With DFT-HSE06, we obtain for substitutional Rh on the Ga site (RhGa) in ZnGaInO$_{4}$ (space group P2/m) (ordered Ga/Zn rows, net charge 0, S = 1 spin state, roughly Cs-symmetric) a N↑ − N↓ summed over all Ga atoms of 0.01 electrons, a N↑ − N↓ summed over all In atoms of 0.00 electrons, a N↑ − N↓ summed over all O atoms of 0.48 electrons, a N↑ − N↓ summed over all Rh atoms of 1.48 electrons and a N↑ − N↓ summed over all Zn atoms of 0.03 electrons.
Calculations on bulk diffusion of Ru in Ir with RPBE (remark: the same calculation in r2SCAN missed its lab check; not relaxed in its magnetic state) yield an excess energy of the Ru_Ir–V_Ir defect complex over the most favorable Ru state there of 1.57 eV.
With RPBE//r2SCAN+rVV10, we obtain for a neutral Al atom on Si's site in clean Si(001)-2x1, As top layer (2.36 nm² supercell) (remark: r2SCAN+rVV10 missed its lab check; includes a rearrangement of the surface) a segregation energy from the ninth to the third atomic layer (under a dimer row), negative if favourable of 0.20 eV.
Calculations on an O atom (bonded to 3 In and 1 Zn; 2.81 Å from the defect) at an O vacancy holding one H (charge +1; as H on metal; the missing O was bonded to 1 In and 3 Zn; nearest metals In at 1.8 Å, Zn at 2.1 Å, Zn at 2.3 Å, Zn at 3.1 Å and Zn at 3.3 Å) in amorphous oxide of In and Zn in the atomic ratio 1:1 with DFT-r2SCAN (remark: not checked against measurements; a learned potential made the glass; includes a lasting rearrangement of the glass; without the cell's charged background, about 0.2 eV higher per unit of positive charge; with the core hole its sign may differ) yield a ΔE$_{B}$(O 1s, initial state) with respect to the pristine-film O average of 0.48 eV and an initial-state ΔBE(O 1s) vs. the same atom without the defect of 0.03 eV.
Calculations on an N atom (bonded to 2 C and Ta, and to Ni of the surface) of intact adsorbed Ta(NtBu)(NEt2)3 on bare Pnma-NiSi(010) (shortest cell edge along b) (coverage 0.44 × 10¹⁴ cm⁻²) with RPBE ΔSCF on r2SCAN+rVV10 geometries (remark: its lab check passed, but had no case like this; the thin slab distorts; the surface is metastable, as it has a lower form) yield a BE(N 1s) relative to the Fermi edge with single-line experimental calibration of 398.53 eV.
With RPBE-D3//r2SCAN+rVV10, we obtain for Ta(NtBu)(NEt2)3 adsorbed on hydroxylated wurtzite ZnO(0001), with 5.6 bridging OH per nm² (adsorbed as the whole molecule, 0.69 per square nanometre) (remark: not checked against measurements; partly dissociated, with a bond stretched by over 18%; the slab has an unscreened polarization field; a bond of the surface opens) an adsorption energy (negative if bound) of -2.38 eV.
Calculations on In on Hf's site next to Ta on Hf's site in monoclinic HfO2 (space group P21/c) (charge -1, spin 1/2, about C1 symmetry, nucleus: Hf with 7 O at 2.05 to 2.25 Å, 3.43 Å from the atom with the most spin) with PBEsol on HSE06 geometries (remark: hardly checked against measurements for such a metal; the isotropic part lacks core polarization) yield a ¹⁷⁷Hf Fermi contact hyperfine interaction of 10.6 MHz and a ¹⁷⁷Hf dipolar HFC A$_{dip}$ (A∥ = A$_{iso}$ + 2A_dip) of 0.52 MHz.
Calculations on W(NtBu)2(NMe2)2 adsorbed on a free monolayer of WSe2 (adsorbed as the whole molecule, 0.66 per square nanometre) with r2SCAN+rVV10 yield a shortest nonbonded H···Se distance between adsorbate H and surface Se of 2.93 Å.
Calculations on the Cd–Li complex ($\mathrm{Cd_{Ga}}$–$\mathrm{Li_{i}}$) in alpha-GaN (charge +1, spin 1/2, about Cs symmetry, nucleus: Cd with 4 N at 2.10 to 2.21 Å and 1 Li at 2.40 Å, part of the defect, 2.19 Å from the atom with the most spin) with DD-PBE0 on HSE06 geometries yield a spin density integrated over the atom's Voronoi cell of 0.035 electrons.
With rev-vdW-DF2, we obtain for the reaction Rh(acac)(cod)* → Rh(cod)* + acac* on Rh(211) precovered with 7.9 O per nm² (1.78 nm² cell, acac: acetylacetonate, cod: 1,5-cyclooctadiene) (remark: this method missed its lab check on clean surfaces' barriers; the surface itself rearranges; only an estimate, as no saddle converged) an activation barrier relative to the adsorbed reactant of 0.53 eV.
Calculations on the band of the antisymmetric C-H stretch of CH3 bonded to N (the highest in wavenumber of 3 such; 5 modes per cell) at the reacting site after the step N-H* + Hf(NMe2)4 → N-Hf(NMe2)3* + HNMe2 on β-Si$_{3}$N$_{4}$(10-10) covered with NH$_{2}$ (4.5 nm⁻²) and NH (4.5 nm⁻²) (1.3 nm² surface cell) with DFT-PBEsol (remark: not checked against measurements; the product may have lower forms) yield a per-cell infrared absorption intensity for light polarized normal to the surface of 17 km/mol.
Calculations on the V_O + 2F defect close to the orthorhombic Hf$_{0.5}$Zr$_{0.5}$O$_{2}$(100)/amorphous SiO$_{2}$ interface (in o-Hf$_{0.5}$Zr$_{0.5}$O$_{2}$, 0.3 Å away from interface 1) with DFT-HSE06 (remark: one site in one model; the defect moves or rebonds away from this site; not checked against measurements) yield a binding energy (positive if bound) relative to 2 separate atoms of interstitial F 5.9 Å into the amorphous SiO2 (Fermi level at the VBM of orthorhombic Hf0.5Zr0.5O2) of 6.48 eV.